Cu₂HgO₄ (copper mercury oxide) [I4₁/amd, No. 141], neutral missing Hg atom, pure-element reservoirs, 28-atom supercell
functional: HSE06
remark: doubtful: it includes the strain energy of another functional's geometry
formation energy: 4.1 eV

Cr-Ni compound Cr₃Ni₅ [Cmmm, No. 65], neutral missing Cr atom (next to 2 Cr and 10 Ni), nickel-rich, 32 atoms/cell
functional: r2SCAN+rVV10
formation energy: 5.0 eV